[DFT (PBEsol)] tetragonal intermetallic MnFe5Cd4 (P4/mmm), in the MnFe5Ga4 lattice: mean distance to the nearest neighbour = 2.425 Å, mean distance from the Cd site to its first shell of neighbours = 2.590 Å